{"compound": "(111)-oriented TiN with one NH on every N site of the next growth layer", "system": "reacted ClF3 (split into ClF2 (on Ti) and F (on Ti)), coverage 1.08 × 10¹⁴ cm⁻²", "method": "r2SCAN on r2SCAN+rVV10 geometries", "remark": "an idealized termination; other products may be lower", "work function of the adsorbate-covered surface [eV]": 4.69}
{"compound": "pristine Cu(111)", "system": "reacted GaBr3 (split into BrGa (on Cu) and 2 × Br (on Cu)), coverage 1.14 × 10¹⁴ cm⁻²", "method": "r2SCAN on r2SCAN+rVV10 geometries", "remark": "other products may be lower", "work function of the adsorbate-covered surface [eV]": 5.19}